Computed values

MS2 gives hexagonal close-packed Nb a density of electronic states g(E) within roughly 0.2 eV on either side of the Fermi level of 1.355 states/eV per atom and a Fermi-surface average of v_F of 4.808 10⁵ m/s.
GGA-PBEsol predicts that orthorhombic CdZnGe4O10 in Amm2, no. 38 ((001) biaxial strain, ε = -0.8%) has a CBM effective mass of 0.21 m_0.
vdW-DF-cx gives hexagonal Be5Hf intermetallic in P6/mmm, no. 191 (remark: doubtful: the result may have an error that comes from the set-up or the analysis) an elastic stiffness c44 of 210.7 GPa, a VRH Poisson's ratio of 0.236, a polycrystalline P-wave velocity of 7.464 km s⁻¹, an aggregate shear-wave velocity V_S of 4.386 km s⁻¹ and a Debye temperature derived from elastic moduli of 667.5 K.
GGA-PBE gives monoclinic HfGe2SiO8 in P2, no. 3 a min. optical phonon freq. at Γ (imag. as negative) of 115.2 cm-1, a mean electronic dielectric constant ε_∞ of 4.547 and a long-wavelength refractive index n_∞ averaged over polarisation directions of 2.132.